CFFrO3Pb (No. 187), neutral francium vacancy, 28-atom cell, chemical potentials of the pure elements by DFT-PBEsol (remark: doubtful) -> formation energy E_f 4.4 eV
IrCuAl2 (Fm-3m), neutral Al vacancy, 32-atom cell, from the pure elements by optB88-vdW (remark: doubtful: it includes the strain energy of another functional's geometry) -> formation energy E_f 1.2 eV
AsHf (No. 160), neutral hafnium self-interstitial, 28-atom supercell, Hf-rich conditions by PET-OMAD-S (machine-learned potential) -> formation energy E_f 3.6 eV
ordered Ba0.5Sr0.125Ca0.375 (No. 123), neutral strontium on the barium site, 32-atom cell, chemical potentials of the pure elements by DFT-r2SCAN -> formation energy E_f 0.0 eV